Computed values

crystal & space group & system & theory & remark & result \\
\hline
CoO$_3$Te & Pnma & - & hybrid DFT (HSE06) & not the ground state & largest local magnetic moment (spin contribution) 2.710 Bohr magnetons \\
Al$_5$Fe$_3$ & P4/mmm & - & DFT (r2SCAN) & - & a-axis lattice constant 2.934 Å; cell length c 11.36 Å; mass density 5.134 g cm⁻³; ⟨d$_{NN}$⟩ 2.438 Å; smallest interatomic separation 2.408 Å \\
Co4Pt5Zn & P4/mmm & (110) surface, 5.7 Å film & DFT (r2SCAN) & - & density of states within about 0.2 eV of the Fermi energy 0.716 states/eV per atom; largest local magnetic moment (spin contribution) 2.273 Bohr magnetons \\
CoNi$_2$Zn (100) surface & I4/mmm & 7.1-Å-thick slab & DFT (r2SCAN) & - & vacuum work function 4.66 eV \\
ordered Zr$_{0.375}$Ti$_{0.625}$N & R-3m & - & r²SCAN-L & - & density of states within about 0.4 eV of the Fermi energy 0.409 states/eV per atom \\
LaTe$_3$Zr (110) surface & C2/m & 7.8-Å-thick slab & N12 & doubtful: it includes the strain energy of another functional's geometry & γ$_{surf}$ 0.46 J/m2 \\
Al$_3$As$_4$Ga$_3$P$_2$ & Pm & - & DFT (PBEsol) & - & bulk modulus K 76 GPa \\
Mg2VI6 & P-1 & Cl substituting for I (next to 3 Mg), 1 in 24 & HSE06+D3(BJ) & - & theoretical widest band gap in the vicinity of the Fermi level 3.683 eV; theoretical gap between the highest occupied and lowest unoccupied levels 3.683 eV; total spin magnetic moment of the cell 12 Bohr magnetons; largest local magnetic moment (spin contribution) 2.792 Bohr magnetons \\
Al$_3$Mg$_2$Rh & R-3m & substitutional cobalt on the rhodium site (CoRh), on 1 of 4 sublattice sites & MS-PBEl & - & density of states within about 0.4 eV of the Fermi energy 0.364 states/eV per atom \\
Ba3SrSe3Te & Immm & - & PET-OMAD-S (machine-learned potential) & - & polycrystalline shear wave velocity 2.011 km s⁻¹; Debye temperature from elastic wave velocities 202.3 K \\
AgCa$_2$P$_3$Zn$_2$ & P6$_3$/mmc & neutral antisite phosphorus on the zinc sublattice (PZn), cell size N$_{atoms}$ = 48 & hybrid DFT (HSE06) & doubtful & total spin magnetic moment of the cell 0.000 Bohr magnetons; largest local magnetic moment (spin contribution) 0.059 Bohr magnetons \\
Pb$_3$SSe$_2$ (010) surface & C2/c & 19.2-Å-thick slab & DFT (r2SCAN) & - & ⟨d$_{NN}$⟩ 2.909 Å; film thickness (nucleus to nucleus) 17.40 Å; smallest interatomic separation 2.791 Å \\